According to HSE06 hybrid DFT, the Ca_Al-Hf_Al complex in wurtzite aluminum nitride (+1 charge state, S = 1/2, symmetry close to C1) has a net spin magnetization summed over all Al sites of 0.00 electrons, a net spin magnetization summed over all Ca sites of 0.05 electrons, a net spin magnetization summed over all Hf sites of 0.00 electrons and a net spin magnetization summed over all N sites of 0.96 electrons.
According to PBEsol on HSE06 geometries, the point defect Rh_Al in corundum (aluminium oxide) (+1 charge state, S = 1/2, symmetry close to C1) has a net spin magnetization summed over all Al sites of 0.02 electrons, a net spin magnetization summed over all O sites of 0.39 electrons and a net spin magnetization summed over all Rh sites of 0.60 electrons.